Simulation summary

According to r2SCAN, a Ga atom (neighbours O at 1.83, 1.83, 1.84 and 1.89 Å; nearest metal Ga at 2.83 Å) in amorphous multicomponent oxide with In, Ga and Zn cations in a mole ratio of 1:2:1 (quenched structure 2, no defects) (remark: not checked against measurements; a learned potential made the glass) has an initial-state ΔBE(Ga 1s) vs. the Ga mean in the defect-free film of 0.05 eV.
According to r2SCAN, LiNbO3 (space group R3c) (LiNbO3 structure, strained along the (0001) normal, in-plane lattice vectors fixed) (remark: past the first instability in r2SCAN) has a minimum phonon frequency over q-points commensurate with a small supercell at a tensile strain of 12% (excluding acoustic modes at Γ, imaginary given as negative) of 2.50 THz and a minimum phonon frequency over q-points commensurate with a small supercell at a tensile strain of 15% (excluding acoustic modes at Γ, imaginary given as negative) of 1.71 THz.
At the RPBE//rev-vdW-DF2 level, the reaction NiCp(NO)* → Ni(Cp)* + NO* on Ni(111) (remark: this method puts whole depositions too far uphill) shows a reaction energy with each species adsorbed separately of -0.53 eV.
At the a collision-limit estimate on ωB97M-V//PBE0-D3(BJ) level, the gas-phase reaction Fe(C2H4)(CO)4 → Fe(C2H4)(CO)3 + CO (remark: not checked against measurements; unsure, as CCSD(T) disagrees; a ground state's spin is unsure) shows a log10(k∞,max/s⁻¹) at 200 °C of 6.0, a log10(k∞,max/s⁻¹) at 300 °C of 8.4 and a log10(k∞,max/s⁻¹) at 400 °C of 10.1.
At the PBEsol (partly with r2SCAN force constants) + T-matrix and Boltzmann transport level, C_Al in alpha-Al2O3 (1×10²⁰ cm⁻³ neutral defects, each with 1 unpaired electron and carbon relaxed off-center) (remark: the same calculation in r2SCAN missed its lab check; leaves out scattering by the defect's spin or reorientation) shows a mean phonon relaxation rate due to defect scattering at 2 THz of 0.54 ns⁻¹, a mean phonon relaxation rate due to defect scattering at 3 THz of 2.8 ns⁻¹, a mean phonon relaxation rate due to defect scattering at 4 THz of 10 ns⁻¹, a mean phonon relaxation rate due to defect scattering at 6 THz of 93 ns⁻¹, a mean phonon relaxation rate due to defect scattering at 8 THz of 140 ns⁻¹ and a mean phonon relaxation rate due to defect scattering at 12 THz of 180 ns⁻¹.
At the r2SCAN-D4//ωB97X-D3(BJ) level, the gas-phase dissociative ionization e⁻ + ScCl2(SMe) → ScCl2⁺ + SMe + 2 e⁻ (remark: not checked against measurements) shows a 0 K thermochemical threshold energy of 10.69 eV.
According to collision theory for hard spheres 5 Å across, the bimolecular gas-phase insertion step SiCl2 + WO2Cl2 → WO2(SiCl3)Cl (remark: not checked against measurements; no saddle was found, and the real rate may be far lower; may be far slower at low pressure) has an upper bound on log10 k_HPL at 100 °C (k in cm³/molecule/s) of -9.6, an upper bound on log10 k_HPL at 200 °C (k in cm³/molecule/s) of -9.5, an upper bound on log10 k_HPL at 300 °C (k in cm³/molecule/s) of -9.5 and an upper bound on log10 k_HPL at 400 °C (k in cm³/molecule/s) of -9.5.
According to a mean-field microkinetic model on optB88-vdW//rev-vdW-DF2 (worse than guessing on published processes), thermal atomic layer deposition of Ru on Ru(0001) from Ru(dmbd)(CO)3 and O2, with the metal precursor dosed first (doses: 10 Pa for 2 s then 100 Pa for 10 s, with 5 s purges, dmbd: 2,3-dimethylbutadiene) (remark: this model missed its lab check; the model has no sink for the precursor's carbon, so any that stays limits growth; no sign that the precursor is stable) has a top of the ALD temperature window over a 50 to 400 °C sweep of 400 °C.
According to r2SCAN+rVV10, a free-standing (001) film of 6 cation layers cut from monoclinic (P21/c) ZrO2 (at -1.5% biaxial strain, bare) (remark: not checked against measurements) has a mean metal–ligand bond distance ⟨d⟩ in metal layer 1 numbered from the surface and averaged over the two faces of 2.057 Å, a mean metal–ligand bond distance ⟨d⟩ in metal layer 2 numbered from the surface and averaged over the two faces of 2.116 Å and a mean metal–ligand bond distance ⟨d⟩ in metal layer 3 numbered from the surface and averaged over the two faces of 2.124 Å.
At the r2SCAN-D4//PBE0-D3(BJ) level, the gas-phase reaction P(iBu)Cl2 → PCl2 + iBu shows a bond-breaking enthalpy at 298 K of 258.8 kJ/mol.
According to PBEsol on r2SCAN+rVV10 geometries, scandium on the lithium sublattice at the 180-degree (11-20) domain wall in R3c-phase LiNbO3 (Y-type wall, q = +2, defect at (0.25, 0.25, 0.25) in the rhombohedral cell of the paraelectric parent, 82 Å² of wall per defect) (remark: not checked against measurements; uncorrected for its images' field, which can attract the wall) has a migration barrier for the domain-wall step through the defect, easier direction of 0.564 eV, an activation energy for the domain wall to step through the defect (harder direction) of 0.602 eV, a maximum cumulative energy rise as the domain wall passes the defect, easier direction of 0.660 eV and an overall energy barrier for the domain wall to pass the defect, harder direction of 0.673 eV.
At the r2SCAN level, an O atom (bonded to 2 In and 1 Zn; to 2 In and 2 Zn without the defect; 2.62 Å from the defect) at an O vacancy (charge +2; the missing O was bonded to 3 In and 1 Zn; nearest metals Zn at 1.7 Å, In at 2.2 Å, In at 2.3 Å, Ga at 3.1 Å and Ga at 3.3 Å) in amorphous InGaZnO4 (remark: such values missed their lab check; a learned potential made the glass; includes a lasting rearrangement of the glass; the sign means little, as η is near 1) shows a C_Q (e²qQ/h) of ¹⁷O of -4.32 MHz and an electric-field-gradient (EFG) asymmetry η of 0.99.
According to r2SCAN, HfGa2 (space group I4_1/amd) (r2SCAN-optimized geometry) has a product of bulk resistivity and electron mean free path for current along a, with constant mean free path of 15.3 ×10⁻¹⁶ Ω m², a ρ₀λ product along c (constant mean free path approximation) of 28.3 ×10⁻¹⁶ Ω m² and a product of bulk resistivity and electron mean free path ρ0λ (constant λ, conductivity averaged over directions) of 18.0 ×10⁻¹⁶ Ω m².
At the CCSD(T)//ωB97X-D3(BJ) level, gaseous SbCl2(OEt) (name: dichloro(ethoxo)antimony) (remark: not checked against measurements; the ion is at best metastable) shows an adiabatic ionization energy (AIE) of 9.87 eV.
According to r2SCAN with half a core hole, an O atom (neighbours In at 2.05 Å (which has 4 O), In at 2.25 Å (6 O), In at 2.27 Å (6 O), Zn at 2.28 Å (4 O); 1.96 Å from the defect) at an O vacancy (charge +2; the missing O was bonded to 1 In and 3 Zn; nearest metals Zn at 1.9 Å, Zn at 2.1 Å, In at 2.2 Å, Zn at 2.5 Å and Zn at 3.6 Å) in amorphous multicomponent oxide with In, Ga and Zn cations in a mole ratio of 1:1:4 (remark: such values missed their lab check; a learned potential made the glass) has a chemical shift of the O K absorption edge onset vs. the same atom with the defect absent of -1.13 eV and a change in oxygen K-edge X-ray absorption centroid energy from that of the same atom without the defect of -1.05 eV.
According to r2SCAN+rVV10, epitaxial Al strained to the in-plane lattice of Zn(0001) has a biaxial misfit strain relative to the film's own fcc (111) plane (tensile positive) of -8.0 %.
At the a collision-limit estimate on r2SCAN-D4//PBE0-D3(BJ) level, the gas-phase reaction TeH(OMe) → TeH + OMe (remark: not checked against measurements; spin-orbit coupling is treated only roughly) shows a log10(k∞,max/s⁻¹) at 200 °C of -2.9, a log10(k∞,max/s⁻¹) at 300 °C of 0.5 and a log10(k∞,max/s⁻¹) at 400 °C of 2.9.
According to r2SCAN+rVV10, the band of the Si-O stretch of OH bonded to Hf and Si (mixed with the motion of the slab's own bonds; one mode per cell) at the reacting site before the step O-H* + (O)2HfCl2* → (O)3HfCl* + HCl (earlier: HfCl4 binds at O-H and loses Cl as HCl, then the grafted group loses Cl as HCl to another O-H) on a-SiO2 with 4.1 surface OH sites per nm² (1.5 nm² surface cell) (remark: not checked against measurements; one small patch, and a learned potential made the glass) has an IIR per cell (E ⊥ surface) of 41 km/mol.
According to TASK on r2SCAN+rVV10 geometries, a shorted capacitor of wurtzite Al0.67Sc0.33N (0001) on Ti-ended TiN(111) and under Al(111) (8 cation planes thick, ordered alloy with zigzag chains of the rarer cation, rock-salt TiN and fcc Al strained to fit the film, abrupt single-domain model, polarized toward the top interface) (remark: not checked against measurements; the bottom electrode is strained by up to 5.6%) has an internal electric field along the film normal (positive along the polarization) of 3.6 MV/cm.
At the r2SCAN+rVV10 level, Ti-doped monoclinic HfO2 (P21/c) with 6.25% of cation sites substituted (stress-free, Hf30Ti2O64 SQS supercell, one configuration) shows an average Bader charge of Ti of 2.35 e, an average Bader charge of Hf of 2.72 e and an average Bader charge of O of -1.35 e.
According to r2SCAN+rVV10, a polar o-phase (Pca21) Hf0.5Zr0.5O2 (011) film with 10 layers of metal ions and vacuum on both sides (polar axis: c, ordering: alternate Hf and Zr planes, adsorbates: none) (remark: not checked against measurements; it may have no barrier to the lower form; only metastable) has a cation sublattice layer spacing L1–L2 (L1 at the positive face of the polarization P) of 1.763 Å, a cation sublattice layer spacing L2–L3 (L1 at the positive face of the polarization P) of 1.732 Å, a cation sublattice layer spacing L3–L4 (L1 at the positive face of the polarization P) of 1.804 Å, a cation sublattice layer spacing L4–L5 (L1 at the positive face of the polarization P) of 1.808 Å, a cation sublattice layer spacing L5–L6 (L1 at the positive face of the polarization P) of 1.791 Å and a cation sublattice layer spacing L6–L7 (L1 at the positive face of the polarization P) of 1.832 Å.
At the r2SCAN+rVV10 level, lone tantalum atom on a free-standing one-layer h-BN membrane with a 21.8° pentagon/heptagon tilt grain boundary of the N-N bonded type (where the adatom comes to rest from above, 2D periodic sheet model with 96 atoms) (remark: the cell has a second, opposite boundary) shows a top filled electronic level, measured from the vacuum level on the side where the atom sits of -3.88 eV and a bottom empty electronic level, measured from the vacuum level on the side where the atom sits of -2.47 eV.
According to RPBE//rev-vdW-DF2, B2 NiAl (space group Pm-3m) (remark: not checked against measurements) has a ΔfG at T = 200 °C within the harmonic approximation of -0.629 eV atom⁻¹, a ΔfG at T = 300 °C within the harmonic approximation of -0.628 eV atom⁻¹ and a ΔfG at T = 400 °C within the harmonic approximation of -0.627 eV atom⁻¹.
According to CCSD(T)//ωB97X-D3(BJ), the gas-phase DEA reaction C2F + e⁻ → C2 + F⁻ (parent molecule: fluoroethynyl radical) (remark: not checked against measurements) has a 0 K thermochemical threshold energy of 1.31 eV.